Crystal	Symmetry	Theory	Volume [Å³ per atom]
HgTe6Zn5	P3m1, no. 156	GGA-PBEsol	29.0
InLa2NaTe4	P2/m, no. 10	B3LYP	38.7